When LaVOSe$_{2}$ (C2/m) is calculated with PBEsol+DMFT, the largest lasting moment of a d shell in the paramagnet is 2.248 μB and the largest instantaneous moment of a d shell is 2.576 μB.
When Mn$_{\mathrm{Cr}}$ in TaCr$_{2}$ (Fd$\bar{3}$m) (substituted fraction x = 1/16) is calculated with PBEsol+DMFT, the largest lasting moment of a d shell in the paramagnet is 0.513 μB and the largest instantaneous moment of a d shell is 2.061 μB.
When CrMnRuAs (F$\bar{4}$3m) is calculated with PBEsol+DMFT, the largest lasting moment of a d shell in the paramagnet is 3.445 μB and the largest instantaneous moment of a d shell is 3.624 μB.
We ran PBEsol+DMFT on Mg$_{2}$FeCo$_{3}$ (R$\bar{3}$m) and found that its largest lasting moment of a d shell in the paramagnet is 2.025 μB and its largest instantaneous moment of a d shell is 2.420 μB.
When Y3MnAl3SiGe (P-6) is calculated with PBEsol+DMFT, the largest lasting moment of a d shell in the paramagnet is 2.245 μB and the largest instantaneous moment of a d shell is 2.747 μB.
When Ba$_{2}$CuP$_{2}$O$_{8}$ (C2/m) is calculated with PBEsol+DMFT (remark: not the ground state), the largest lasting moment of a d shell in the paramagnet is 0.858 μB and the largest instantaneous moment of a d shell is 0.938 μB.
We ran PBEsol+DMFT on the (010) facet of CuMnBiSe$_{3}$ (P2$_{1}$/m) (slab thickness = 5.9 Å) (remark: not the ground state) and found that its largest lasting moment of a d shell in the paramagnet is 4.438 μB and its largest instantaneous moment of a d shell is 4.506 μB.
When N$_{\mathrm{O}}$ (next to 1 Ti) in Sr$_{3}$Ti$_{2}$O$_{6}$ (I4/mmm) (dopant: N, 16.7%) is calculated with PBEsol+DMFT, the largest lasting moment of a d shell in the paramagnet is 0.305 μB and the largest instantaneous moment of a d shell is 1.300 μB.
When MnFe$_{6}$Ga (P$\bar{6}$m2) is calculated with PBEsol+DMFT, the largest lasting moment of a d shell in the paramagnet is 0.926 μB, the largest instantaneous moment of a d shell is 2.342 μB and the mass enhancement of the quasiparticles is 2.308.
When neutral Mg$_{\mathrm{Ga}}$ (14-fold site) in MgRu$_{4}$FeGa$_{2}$ (P4/mmm) (32-atom supercell) is calculated with PBEsol+DMFT (remark: not the ground state), the largest lasting moment of a d shell in the paramagnet is 2.322 μB and the largest instantaneous moment of a d shell is 2.630 μB.
When Ti$_{2}$CoGa$_{3}$ (P6$_{3}$/mmc) is calculated with PBEsol+DMFT, the largest lasting moment of a d shell in the paramagnet is 0.389 μB, the largest instantaneous moment of a d shell is 1.664 μB and the mass enhancement of the quasiparticles is 1.432.
We ran PBEsol+DMFT on a sheet of YCuMnTe3 (Cmcm) (1 layer) and found that its largest lasting moment of a d shell in the paramagnet is 4.195 μB and its largest instantaneous moment of a d shell is 4.253 μB.